Computed values

* Cd3Al2GaAs3Se3 (Cm): PBEsol+D3 (remark: doubtful: it includes the strain energy of another functional's geometry) alloy formation enthalpy from the R3m parent compounds CdAlAsSe and CdGaAsSe 1.018 meV per atom